DFT results

| crystal | space group | case | method | remark | energy of substitution [eV] |
|---|---|---|---|---|---|
| L12 AuCu3 | Pm-3m, #221 | Pb at the Au position (Pb_{Au}), 1 in 8 | PET-OMat-S (machine-learned potential) | - | 1.3 |
| Cu4Hf3Si2 | P-62m, #189 | Co at the Cu position (Co_{Cu}) (12-fold site), 1 in 12 | HSE06 | - | 0.5 |
| Be3SeTe5Zn3 | P3m1, #156 | Bi at the Te position (Bi_{Te}) (site 5 of 5), 1 in 15 | r2SCAN | - | 2.0 |
| 3R-molybdenum disulfide | - | Bi at the Mo position (Bi_{Mo}), 1 in 12 | r²SCAN+D3(BJ) | - | 6.0 |
| Ba2Cd2As3 | C2/m | Al substituting for Cd (site 2 of 2), 1 in 12 | AM05 | doubtful: it includes the strain energy of another functional's geometry | 0.1 |
| ZrSiO4 | I41/amd | Ag substituting for Si, 1 in 6 | TM | doubtful: it includes the strain energy of another functional's geometry | 12.0 |
| SnGe3SeTe3 | Cm | Bi substituting for Ge (site 3 of 3), 1 in 18 | HSE06 | doubtful | 0.4 |
| AlB2-type hafnium diboride | - | Mo at the Hf position (Mo_{Hf}), 1 in 8 | HSE06 | - | 2.4 |